crystal	symmetry	system	theory	remark	result
SF6 on AlN(0001) with 75% of top Al sites capped by NH2 and 25% by NH3	-	coverage 1.00 per nm², intact	r²SCAN+rVV10	the slab has an unscreened polarization field	adsorption-induced deformation energy of the surface 0.00 eV; adsorbate preparation energy 0.00 eV; interaction energy between the deformed adsorbate and the deformed surface -0.26 eV; dispersion component of the adsorption energy from the nonlocal correlation functional -0.19 eV
a-SiO2 with a surface OH coverage of 4.1 per nm²	-	MoOF4 adsorbed on a full inhibitor layer of (dimethylamino)trimethylsilane (bound by SiMe3(NMe2) + H* → SiC3H9* + C2H7N; 2.8 per nm²), 1.45 nm² cell, gas at 10 Pa	transition-state theory on rev-vdW-DF2//r²SCAN+rVV10	not checked against measurements; one patch of a glass that a learned potential made; the slab has a lower form; with estimated vibrations	base-10 logarithm of the equilibrium fractional coverage of the intact adsorbate at 400 °C, without reactions -9.9
(100)-oriented orthorhombic HfO2 on amorphous SiO2	-	mean line of the regular O atoms inside the orthorhombic HfO2 in a stack	r²SCAN ΔSCF on HSE06 geometries	one small model of the interface	core-level O 1s binding energy (from the valence band maximum of orthorhombic HfO2, calibrated to one measured line) 528.09 eV
bare Cu(111) vs. methylated a-SiO2 as a SiOCH model (2.8 nm⁻² Si-CH3, 1.4 nm⁻² OH)	-	initial uptake of bis(ethylcyclopentadienyl)ruthenium after the inhibitor benzotriazole (100 Pa; a full layer wherever it stays), precursor at 10 Pa	transition-state theory on r²SCAN+rVV10 (no better than guessing on published processes)	this method missed its lab check on sticking probabilities; first steps on ideal surfaces, not a film's selectivity; one patch of a glass that a learned potential made; the slab may have a lower form; this approach missed its lab check on selectivity; uptake on Cu(111) is rough; uptake on SiOCH may be too high	log10 uptake rate on Cu(111) minus log10 uptake rate on SiOCH at 250 °C -23.8; log10 uptake rate on Cu(111) minus log10 uptake rate on SiOCH at 350 °C -20.7
a-HfO2 with a surface OH coverage of 6.7 per nm²	-	(1,3-cyclohexadiene)(p-cymene)ruthenium adsorbed, 1.19 nm² cell	HSE06-D3(BJ)//r²SCAN+rVV10	not checked against measurements; one patch of a glass that a learned potential made	molecular adsorption energy, E(surface + molecule) − E(surface) − E(molecule) -1.77 eV
V_O in Pt(111)/a-HfO2/Pt(111)	-	3.5 Å from the electrode's outer plane at interface 1, in the amorphous HfO2, at a site bonded to 3 Hf, 9.9×10¹³ per cm²	LAK	one site in one model; includes another atom's leaving its site; run without spin	defect-to-electrode electron transfer (Bader charge analysis) 0.85
amorphous Si3N4 with 4.3 NH2 and 4.3 NH per 100 Å² of surface	-	reaction [C2H3O2]* + Ru(C6H6)(chd) → [C2H3O2]Ru(C6H6)* + chd (Ru(C6H6)(chd) = (benzene)(1,3-cyclohexadiene)ruthenium) at a full inhibitor layer of acetic acid (bound by AcOH + NH2* → C2H3O2* + NH3; 4.3 per nm²), 1.16 nm² cell	optB88-vdW//r²SCAN+rVV10	not checked against measurements; its edge-sharing tetrahedra may be unusually reactive; one patch of a glass that a learned potential made; the slab has a lower form	energy of the separated products relative to the separated reactants 1.28 eV
H interstitial in amorphous In-Zn-O (In:Zn = 1:3)	-	153-atom sample no. 7	DFT-HSE06	a learned potential made the glass; the activation energy is too high, to judge by measurements	long-range diffusion barrier relative to the most stable site, q = +1 1.40 eV
cyclo[C(CH2CH)CH(O)CHCHCHCH]* + * → cyclo[C(CHCH)CH(O)CHCHCHCH]* + H* over Ru(10-11)	-	-	RPBE//rev-vdW-DF2	-	activation energy from the adsorbed reactant 0.31 eV
F_i in amorphous InGaZnO4 with a low mass density of 5.24 g/cm³	-	at a site where it rests at charge -1 as a fluoride ion, with F bonded to In at 2.20 Å, In at 2.30 Å, In at 2.60 Å, Fermi level at the conduction band minimum, against ½F2	DFT-r2SCAN	a learned potential made the glass; not checked against measurements; one site in one model	defect formation energy, q = -1 -3.32 eV
model structure 2 for the SiO2-on-Si(001) system	-	Si atom (bonded to 1 O at 1.65 Å and 3 Si at 2.32 to 2.39 Å; 1.7 Å from the defect's centre; 1.2 Å into the Si from the interface) at an O vacancy with added H (charge 0; spin moment 1 μB; 1.1 Å into the Si from the interface) in a stack	PBEsol ΔSCF on HSE06 geometries	atoms' shifts narrowly missed their lab check; one small model of the interface; the mean of any spin-split line; the passivant doesn't stay bonded at the defect; the frozen core made Si's shifts 12% too large in test molecules	Si 2p binding energy shift with respect to the average in the interior of defect-free silicon 0.80 eV
transfer of one O atom from adsorbed CH3C(O)2CHC(CH3)O to the Ir(111) surface to leave adsorbed acetylacetonate	-	acac: acetylacetonate	rev-vdW-DF2	this method missed its lab check	activation energy from the adsorbed reactant 0.76 eV
non-crystalline In-Ga oxide of metal composition In:Ga = 1:5	-	O atom (bonded to 3 Ga at 1.87 to 1.98 Å) (the lower in coupling of 2 such), defect-free, quenched sample 1	LAK on r²SCAN geometries	such values missed their lab check; a learned potential made the glass	C_Q(¹⁷O) 6.03 MHz
S in place of one Ni atom 1.7 Å below the ferromagnetic Ni(100) surface	-	S relaxes off the site	rev-vdW-DF2	metastable, as the impurity lies over 1 eV lower away from the site	z(S) − z(top atoms of clean surface) -0.55 angstrom; S offset from the lattice site 1.21 angstrom; closest sulfur–nickel contact distance 2.07 angstrom; net charge on sulfur (Bader partitioning) -0.49 e; change in the slab's magnetic moment -2.3 μB; maximum relaxation distance of any host atom 0.65 angstrom
perovskite-phase LaAlO3	-	(110) film at -2% biaxial strain, space group Imma, pseudocubic axes a ≤ b, single domain at 0 K and fixed strain	DFT-PBEsol	not checked against measurements	mean static dielectric constant ε0 23.5; out-of-plane static dielectric constant 24.1; static κ along the a axis 24.1; static dielectric constant along b 24.1; static εr along c 22.3
gas-phase reaction MoCpEt(CO)3 → MoCpEt(CO)2 + CO	-	-	PBE0-D3(BJ)	-	length of the Mo-C bond to the dissociating ligand before dissociation 1.968 angstrom; total Wiberg-Mayer bond index to the leaving ligand 0.99; compliance-based force constant of the bond that breaks 283 N/m; net Bader charge on the leaving group in the reactant -0.28 e; electronic dissociation energy to unrelaxed fragments 233 kJ mol⁻¹
pseudomorphic Mo film on TiN(111), with the next N layer fully replaced by O	-	-	r²SCAN+rVV10	-	lower principal epitaxial strain with respect to its own bcc (110) (positive = tensile) -5.0 %; maximum principal misfit strain against its own bcc (110) plane (positive in tension) 16.4 %; biaxial misfit strain relative to fcc (111) at equal atomic volume (tensile positive) 6.7 %
zircon-type ZrSiO4	-	Zr vacancy defect, charge +1, spin 1/2, about C1 symmetry, nucleus: O with 1 Si at 1.70 Å and 1 Zr at 2.38 Å, with the most spin	PBEsol on HSE06 geometries	the state is in doubt	isotropic ¹⁷O hyperfine constant A_iso -18.6 MHz; anisotropic ¹⁷O hyperfine coupling constant b (A∥ = a + 2b) -91.7 MHz; ¹⁷O nuclear quadrupole coupling e²Qq/h -9.48 MHz; Voronoi atomic spin population ρ 0.631 electrons
the gas-phase ligand exchange Ru(EtCp)(dmpd) + Al(CH3)3 → Ru(EtCp)(CH3) + Al(dmpd)(CH3)2	-	dmpd: 2,4-dimethylpentadienyl	ωB97M-V//ωB97X-D3(BJ)	-	Eckart tunneling correction factor for the highest transition state at 100 °C 1; Eckart tunneling correction factor for the highest transition state at 200 °C 1; Eckart tunneling correction factor for the highest transition state at 300 °C 1; Eckart tunneling correction factor for the highest transition state at 400 °C 1
tetragonal (P42/nmc) HfO2 with In on 3.12% of the cation sites and Ta on 3.12% of the cation sites	-	stress-free, one quasi-random Hf30InTaO64 cell	r²SCAN+rVV10	this method missed its lab check; the cell is held, and may deform if free; linear only in small fields; functionals disagree widely	mean static dielectric constant at fixed strain 115.5; smallest principal component of the clamped static dielectric tensor 17.3; intermediate principal static κ at fixed strain 95.9; highest principal static relative permittivity at constant strain 233.3
intermediate in the gas-phase ligand-exchange reaction MoCl5 + BH3 → MoHCl4 + BH2Cl	-	doublet, with both the old and the new bonds	ωB97X-D3(BJ)	-	separation of the boron and chlorine atoms between which the reaction forms a bond 1.86 angstrom; MBO of the B–Cl bond that forms in the reaction 0.84
Cl occupying Si sites at the (211) twin boundary of C11b WSi2	-	one solute atom per 0.85 nm²	DFT-PBEsol	not checked against measurements	lowest segregation energy, referenced to a substitutional site in bulk WSi2 (negative values favour segregation) -1.65 eV
aqueous cleavage of the Si-H bond of Si(BH3⁻)(SiH3)(OH)-H (a cluster model of silicon with boron) by HF	-	3 further explicit waters, etchant at 1 mol/L, associative path	PBE0-D3(BJ)/SMD//B3LYP-D4	this method missed its lab check; the change with temperature is unreliable	base-10 logarithm of the per-bond Eyring rate in s⁻¹ at 80 °C and an etchant concentration of 1 mol L⁻¹ -4.2
ZrN (zirconium nitride)	Fm-3m	V_Zr–F complex, F next to 3 Zr and 4 N	DFT-r2SCAN	rough, from a coarse k-mesh	trace of the relaxation volume tensor 3.5 Å^3
Si dangling bond with two C back-bonds and one N back-bond near the nitridated SiO2/4H-SiC(11-20) interface	-	0.6 Å into the 4H-SiC from interface 1, total charge 0, reaction: Si• + H2O → Si-OH + H	DFT-HSE06	one path at one site in one model; an end point may not be fully relaxed; more than one step, with one saddle converged; not checked against measurements	apparent activation energy relative to the separated neutral dangling bond and gas-phase H2O 1.16 eV
Si(100)-(2×1) with two H per dimer, one on each dimer atom	-	bis(2,4-dimethylpentadienyl)ruthenium adsorbed, 1.18 nm² cell	HSE06-D3(BJ)//r²SCAN+rVV10	not checked against measurements; crowded by its periodic images	molecular adsorption energy, E(surface + molecule) − E(surface) − E(molecule) -0.72 eV
Ir/TiN/Ir via interface, fcc Ir(111) on both sides, with 11 atomic planes of N-terminated rock-salt TiN(111)	-	listed from the bottom up, matched at 16:13:16 surface cells, strained by up to 0.5%, each crystal's close-packed rows turned from the last one's by 14° then 14°, the two leads aligned	LAK + Landauer transport	the same calculation in r2SCAN missed its lab check on sharp joins of pure metals; an idealized interface; a lower structure may exist	AR 2.84 fΩ m²; mean electron reflectivity 84.0 %; specific Landauer conductance (per unit area) 0.2958 ×10¹⁵ S/m²
gaseous TaCl(OMe)	-	name: chloro(methoxo)tantalum	B2GP-PLYP-D3(BJ)//ωB97X-D3(BJ)	not checked against measurements; a ground state's spin is unsure	vertical ionization potential 7.31 eV; adiabatic ionization energy 7.12 eV; vertical electron affinity 0.78 eV; adiabatic electron affinity 0.85 eV; E(neutral) − E(anion) at the anion's equilibrium geometry 1.13 eV
cleavage of the AlCl3–C2H4 bond in gas-phase AlCl3(C2H4)	-	-	B2GP-PLYP-D3(BJ)//ωB97X-D3(BJ)	not checked against measurements	bond dissociation energy at 0 K 0.54 eV
CH2CHCH2 adsorbed on Ni-terminated δ-Ni2Si(100) (axes b < a < c)	-	1.05 nm² cell	optB88-vdW//rev-vdW-DF2	not checked against measurements; the surface itself rearranges; a forced packing, past saturation	average formation energy per adsorbate at a coverage of 8.6 nm⁻², relative to gas-phase CH4 and H2 3.60 eV
non-crystalline Ga-Zn oxide of metal composition Ga:Zn = 1:1	-	Zn atom (neighbours O at 1.91, 1.94 and 1.97 Å; nearest metal Ga at 2.91 Å; 1.96 Å from the defect) at an O vacancy (charge +1; the missing O was bonded to 2 Ga and 1 Zn; nearest metals Ga at 1.8 Å, Zn at 2.0 Å, Ga at 2.7 Å, Ga at 3.5 Å and Ga at 3.6 Å)	DFT-r2SCAN	not checked against measurements; a learned potential made the glass; the isotropic part lacks core polarization; this form is never the stable one in HSE06	isotropic part of the ⁶⁷Zn hyperfine interaction 55.9 MHz; smallest-magnitude principal value of the ⁶⁷Zn hyperfine tensor 50.6 MHz; ⁶⁷Zn HFC tensor principal value of intermediate magnitude 51.9 MHz; principal ⁶⁷Zn HFCC (largest in magnitude) 65.2 MHz
Ge–Ge bond oxidation in GeF3-GeH3 (a germanium cluster model) by H2O2 in aqueous solution	-	3 further explicit waters, etchant at 1 mol/L, multistep oxidation	PBE0-D3(BJ)/SMD//B3LYP-D4	this method missed its lab check; B3LYP-D4 and ωB97M-V disagree, so the saddle may be misplaced; ωB97M-V's barriers for Ge and SiGe are far above those from measured etch rates	activation free energy at 25 °C (largest rise from the reactants or any earlier minimum) 82.8 kJ mol⁻¹; base-10 logarithm of the per-bond Eyring rate in s⁻¹ at 25 °C and an etchant concentration of 1 mol L⁻¹ -1.7